Calculated properties

Calculations on Mn<sub>2</sub>Ni (#62) with r²SCAN yield an energy of formation of -0.2 eV/atom.